Simulation summary

[r2SCAN+D3(BJ)] InSb3Se2Te4 (Pm): mean atomic volume = 30.5 Å^3/atom
[PET-MAD-S 1.6 (machine-learned potential)] ZnTiHf3 (Cmcm): mean atomic volume = 19.7 Å^3/atom
[PBEsol] Zn2Ag6Au (C2/m): mean atomic volume = 16.1 Å^3/atom
[r2SCAN] Sn2NiSr (P21/m): mean atomic volume = 24.4 Å^3/atom